Computed values

Calculations on Ra2SrTi2O7 (I4/mmm, no. 139) with HSE06 yield a theoretical energy gap of 3.43 eV.
With DD-RSH-CAM with spin-orbit coupling, we obtain for BiAl(BO3)2 (R-3, no. 148) a theoretical energy gap of 5.77 eV.